Simulation summary

We ran r2SCAN+rVV10 on K₂O₃Ti in Pna2₁ and found that its max. k_t² is 2.7 %, its maximum longitudinal piezoelectric coefficient d33 is 9.5 pC/N, its highest longitudinal piezoelectric stress constant is 0.30 C/m2, its max. clamped-film piezoelectric constant e31,f is 0.34 C/m2, its highest longitudinal piezoelectric g constant is 139.4 mV m/N and its largest ratio of the squared effective piezoelectric coefficient e31,f to the absolute permittivity is 1.7 GPa. When BaFHO in Pmn2₁ is calculated with r²SCAN, the max. k_t² is 0.9 %, the highest longitudinal piezoelectric stress constant is 0.18 C/m2, the max. clamped-film piezoelectric constant e31,f is 0.76 C/m2 and the dh is 1.1 pC/N. When BaO₂Zn in P3₁21 is calculated with r2SCAN+rVV10, the max. k_t² is 3.4 %, the maximum longitudinal piezoelectric coefficient d33 is 11.7 pC/N, the highest longitudinal piezoelectric stress constant is 0.75 C/m2, the max. clamped-film piezoelectric constant e31,f is 1.18 C/m2, the highest longitudinal piezoelectric g constant is 90.1 mV m/N and the largest ratio of the squared effective piezoelectric coefficient e31,f to the absolute permittivity is 12.0 GPa. When Ga2O3 in Cc is calculated with r²SCAN, the max. k_t² is 6.1 %, the maximum longitudinal piezoelectric coefficient d33 is 11.0 pC/N, the highest longitudinal piezoelectric stress constant is 0.92 C/m2, the max. clamped-film piezoelectric constant e31,f is 0.60 C/m2, the highest longitudinal piezoelectric g constant is 109.6 mV m/N and the largest ratio of the squared effective piezoelectric coefficient e31,f to the absolute permittivity is 5.8 GPa. We ran r²SCAN on δ-AlHO₂ in Pmn2₁ and found that its max. k_t² is 10.4 %, its maximum longitudinal piezoelectric coefficient d33 is 5.6 pC/N, its highest longitudinal piezoelectric stress constant is 1.95 C/m2, its highest longitudinal piezoelectric g constant is 56.0 mV m/N, its dh is 7.0 pC/N and its maximum shear piezoelectric coefficient is 6.6 pC/N. When CCaFKO₃ in P6̄m2 is calculated with r²SCAN, the max. k_t² is 0.8 %, the maximum longitudinal piezoelectric coefficient d33 is 3.7 pC/N, the highest longitudinal piezoelectric stress constant is 0.27 C/m2, the highest longitudinal piezoelectric g constant is 46.1 mV m/N, the dh is 0.0 pC/N and the maximum shear piezoelectric coefficient is 7.4 pC/N. When Li₂O₄PbSi in Pmn2₁ is calculated with r²SCAN, the max. k_t² is 4.6 %, the maximum longitudinal piezoelectric coefficient d33 is 5.1 pC/N, the highest longitudinal piezoelectric stress constant is 0.84 C/m2, the max. clamped-film piezoelectric constant e31,f is 0.33 C/m2, the highest longitudinal piezoelectric g constant is 47.0 mV m/N and the largest ratio of the squared effective piezoelectric coefficient e31,f to the absolute permittivity is 0.9 GPa. When Li₃S₃Sb in R3m is calculated with r²SCAN, the max. k_t² is 3.1 %, the maximum longitudinal piezoelectric coefficient d33 is 9.3 pC/N, the highest longitudinal piezoelectric stress constant is 0.34 C/m2, the max. clamped-film piezoelectric constant e31,f is 0.26 C/m2, the highest longitudinal piezoelectric g constant is 130.9 mV m/N and the largest ratio of the squared effective piezoelectric coefficient e31,f to the absolute permittivity is 0.7 GPa.